Task: estimate the LDA result for rhombohedral Pd$_4$Cu$_3$ [R3].
Answer: near-Fermi-level density of states (DOS, window half-width ≈ 0.2 eV) 0.828 states/eV per atom

Task: estimate the r2SCAN result for half-Heusler VNiSb (at 2.5 GPa).
Answer: near-Fermi-level density of states (DOS, window half-width ≈ 0.2 eV) 0.766 states/eV per atom, average v$_F$ 1.292 10⁵ m/s, spin polarization around the Fermi energy 99.02 % and largest atomic spin magnetic moment 1.980 Bohr magnetons

Task: estimate the BEEF-vdW result for trigonal YScAg$_2$Ge$_2$ [P3m1].
Answer: near-Fermi-level density of states (DOS, window half-width ≈ 0.2 eV) 0.195 states/eV per atom

Task: estimate the HISS+SOC result for orthorhombic Ga$_4$NP$_2$Bi [Pmm2].
Answer: near-Fermi-level density of states (DOS, window half-width ≈ 0.2 eV) 0.151 states/eV per atom

Q: What does mBEEF give for hexagonal BaMg$_3$ [P6$_3$/mmc]?
A: The near-Fermi-level density of states (DOS, window half-width ≈ 0.2 eV) is 0.909 states/eV per atom.

Q: What does optB86b-vdW give for Ru3As2 [P-3m1] (on the lattice of Ru3P2)?
A: The near-Fermi-level density of states (DOS, window half-width ≈ 0.2 eV) is 0.540 states/eV per atom.

Q: What does optB88-vdW give for trigonal HfWGaC [P$\bar{3}$m1]?
A: The near-Fermi-level density of states (DOS, window half-width ≈ 0.2 eV) is 0.358 states/eV per atom.

Q: What does SCAN give for cubic TiPdNiGa [F$\bar{4}$3m]?
A: The near-Fermi-level density of states (DOS, window half-width ≈ 0.2 eV) is 0.764 states/eV per atom and the average v$_F$ is 3.090 10⁵ m/s.

Task: estimate the PBEsol result for CaCu2Sn2 [C2/m] (on the lattice of SrCu2Sn2).
Answer: near-Fermi-level density of states (DOS, window half-width ≈ 0.2 eV) 0.387 states/eV per atom

Task: estimate the HSE06 result for tetragonal PbCd$_4$SeTe$_4$ [I4/mmm] (on the lattice of PbSn4SeTe4).
Answer: near-Fermi-level density of states (DOS, window half-width ≈ 0.2 eV) 0.275 states/eV per atom

Task: estimate the r²SCAN+D3(BJ) result for 1T-tantalum disulphide.
Answer: near-Fermi-level density of states (DOS, window half-width ≈ 0.2 eV) 0.511 states/eV per atom and average v$_F$ 5.251 10⁵ m/s

Task: estimate the HSE06 result for HfGe2 [Cmcm] (+1% uniaxial strain along [001]).
Answer: near-Fermi-level density of states (DOS, window half-width ≈ 0.2 eV) 0.261 states/eV per atom, E(ε) − E(0) 1.095 meV/atom and uniaxial tensile stress (negative in compression) 1.709 GPa

Q: What does LAK give for cubic ZrNi$_2$In [Fm$\bar{3}$m] (on the lattice of TiNi2In)?
A: The near-Fermi-level density of states (DOS, window half-width ≈ 0.2 eV) is 0.707 states/eV per atom, the average v$_F$ is 3.624 10⁵ m/s, the spin polarization around the Fermi energy is -8.25 % and the largest atomic spin magnetic moment is 0.201 Bohr magnetons.

Q: What does LDA give for Sc2ZrMg [Pmmm] (remark: doubtful: the average over energy may be far from the value at the Fermi level itself, and can even change the other way)?
A: The near-Fermi-level density of states (DOS, window half-width ≈ 0.2 eV) is 1.477 states/eV per atom.

Task: estimate the HSE06 result for BaSc2Ag3 [P4/mmm].
Answer: near-Fermi-level density of states (DOS, window half-width ≈ 0.2 eV) 0.691 states/eV per atom

Task: estimate the HSE06 result for Zr3RuCd2 [P4/mmm] (on the lattice of Ti3RuCd2).
Answer: near-Fermi-level density of states (DOS, window half-width ≈ 0.2 eV) 0.462 states/eV per atom

Task: estimate the PBEsol result for delta-AuSn [P6$_3$/mmc] (-0.5% uniaxial strain along [0001]).
Answer: near-Fermi-level density of states (DOS, window half-width ≈ 0.2 eV) 0.329 states/eV per atom, average v$_F$ 11.52 10⁵ m/s, E(ε) − E(0) 0.241 meV/atom and uniaxial tensile stress (negative in compression) -0.730 GPa

Q: What does HSE06 give for tetragonal Rb$_2$WOCl$_5$ [I4mm]?
A: The near-Fermi-level density of states (DOS, window half-width ≈ 0.2 eV) is 0.430 states/eV per atom.

Task: estimate the HISS result for cubic TiCu$_2$Si [F$\bar{4}$3m].
Answer: near-Fermi-level density of states (DOS, window half-width ≈ 0.2 eV) 0.446 states/eV per atom and average v$_F$ 4.527 10⁵ m/s

Q: What does rVV10 give for trigonal Zr$_3$SeTe$_5$ [P3m1] (+1.6% biaxial strain in the (0001) plane)?
A: The near-Fermi-level density of states (DOS, window half-width ≈ 0.2 eV) is 0.283 states/eV per atom, the E(ε) − E(0) is 3.957 meV/atom and the average in-plane stress (tensile positive) is 1.344 GPa.

Task: estimate the r2SCAN result for Cr4N [Cmmm] (at 7.5 GPa).
Answer: near-Fermi-level density of states (DOS, window half-width ≈ 0.2 eV) 1.040 states/eV per atom

Task: estimate the r2SCAN result for TiP-type zirconium monoarsenide [P6$_3$/mmc] (at 2.5 GPa).
Answer: near-Fermi-level density of states (DOS, window half-width ≈ 0.2 eV) 0.312 states/eV per atom

Task: estimate the HISS result for cubic V$_6$IrGa [Pm$\bar{3}$].
Answer: near-Fermi-level density of states (DOS, window half-width ≈ 0.2 eV) 0.574 states/eV per atom

Task: estimate the PBEsol result for tetragonal Sr$_5$Ga [P4/mmm].
Answer: near-Fermi-level density of states (DOS, window half-width ≈ 0.2 eV) 1.056 states/eV per atom, Hill shear modulus 10.61 GPa, polycrystalline Young's modulus (Hill) 26.20 GPa, C11 36.42 GPa, C12 3.14 GPa and C13 10.78 GPa

Task: estimate the PBEsol+SOC result for ZrTiNi2Ge4 [P4mm].
Answer: near-Fermi-level density of states (DOS, window half-width ≈ 0.2 eV) 0.703 states/eV per atom

Task: estimate the HSE06 result for tetragonal NiAu$_2$Zn$_3$ [P4/mmm].
Answer: near-Fermi-level density of states (DOS, window half-width ≈ 0.2 eV) 0.273 states/eV per atom

Task: estimate the EV93 result for Pt7Ni2 [P-31m] (+0.8% biaxial strain in the (11-20) plane).
Answer: near-Fermi-level density of states (DOS, window half-width ≈ 0.2 eV) 1.423 states/eV per atom, spin polarization around the Fermi energy -47.77 % and largest atomic spin magnetic moment 1.003 Bohr magnetons

Q: What does r²SCAN+SOC give for hexagonal Mo$_4$SnGeC$_2$ [P$\bar{6}$m2] (on the lattice of Mo4AlGeC2)?
A: The near-Fermi-level density of states (DOS, window half-width ≈ 0.2 eV) is 0.538 states/eV per atom.

Q: What does LAK give for tetragonal Y$_3$Ru$_2$Ni [P4/mmm] (+2% biaxial strain in the (110) plane)?
A: The near-Fermi-level density of states (DOS, window half-width ≈ 0.2 eV) is 0.435 states/eV per atom.

Q: What does HSE06 give for tetragonal HfAu$_5$Al [P4/mmm] (on the lattice of HfPt5Al)?
A: The near-Fermi-level density of states (DOS, window half-width ≈ 0.2 eV) is 0.455 states/eV per atom.

Q: What does r²SCAN+D3(BJ) give for tetragonal Ca$_2$LaSc [P4mm]?
A: The near-Fermi-level density of states (DOS, window half-width ≈ 0.2 eV) is 1.048 states/eV per atom.

Task: estimate the PBEsol result for Sr2YS3 [P-3m1] (on the lattice of Ca2YS3).
Answer: near-Fermi-level density of states (DOS, window half-width ≈ 0.2 eV) 0.207 states/eV per atom, Drude plasma energy ħω_p averaged over directions 3.637 eV, bare in-plane plasma frequency ω$_p$,ab 4.230 eV, intraband plasma frequency ω$_p$ (E ∥ c) 1.975 eV, ρ × λ (directional average) 27.31 10⁻¹⁶ Ω m² and (ρλ)_ab 20.29 10⁻¹⁶ Ω m²